Calculated properties

compound & symmetry & system & theory & result \\
\hline
CSe2 & P4_2/mnm & at p = 4.5 GPa & GLLB-SC & CBM effective mass 0.56 m₀ \\
SnHg4Se2Te3 & R3m & - & PET-MAD-S 1.6 (machine-learned potential) & atomic volume 27.2 A^3/atom \\
Mg3Pt2Sn2 & R-3m & - & PBEsol & calculated energy band gap 0.00 eV \\
ZrMo2Se4Te2 & Cm & - & r2SCAN & calculated energy band gap 0.00 eV \\